crystal  theory  TS W···I distance (bond cleavage) [Å]  imaginary frequency of the transition state (magnitude, rigid slab) [1/cm]  q_ads(TS), net Bader charge [e]  ZPE difference between transition state and initial state [eV]
loss of one I atom from adsorbed WI3 to the surface, forming WI2* and I*, on Si-terminated WSi2(112) in the tetragonal phase  rev-vdW-DF2  3.46  27  -0.85  0.00